{"compound": "CuRh2N2Cl2", "space_group": "R3m", "method": "PET-OMAD-S (machine-learned potential)", "remark": "without LO-TO splitting", "highest optical phonon frequency at Γ [cm-1]": 688}
{"compound": "tetragonal CoNiSi₄", "space_group": "P4/mmm", "method": "SevenNet-0 (machine-learned potential)", "remark": "without LO-TO splitting", "highest optical phonon frequency at Γ [cm-1]": 368}
{"compound": "cubic AgKO", "space_group": "F4̄3m", "method": "SevenNet-0 (machine-learned potential)", "remark": "without LO-TO splitting", "highest optical phonon frequency at Γ [cm-1]": 198}
{"compound": "cubic AsF₆Na", "space_group": "Fm3̄m", "method": "PBEsol", "remark": "without LO-TO splitting", "highest optical phonon frequency at Γ [cm-1]": 678}
{"compound": "zinc-blende FeN", "space_group": "F-43m", "method": "PET-OMat-S (machine-learned potential)", "remark": "without LO-TO splitting", "highest optical phonon frequency at Γ [cm-1]": 608}
{"compound": "orthorhombic CO₈Si₃", "space_group": "Fmm2", "method": "MACE-MPA-0 (machine-learned potential)", "remark": "without LO-TO splitting", "highest optical phonon frequency at Γ [cm-1]": 1244}
{"compound": "PtPdSi", "space_group": "F-43m", "method": "PET-OMat-S (machine-learned potential)", "remark": "without LO-TO splitting", "highest optical phonon frequency at Γ [cm-1]": 309}
{"compound": "tetragonal BeGeP₂", "space_group": "I4̄2d", "system": "-1.5% strain applied along the [001] axis", "method": "PET-OMat-S (machine-learned potential)", "remark": "without LO-TO splitting", "highest optical phonon frequency at Γ [cm-1]": 603}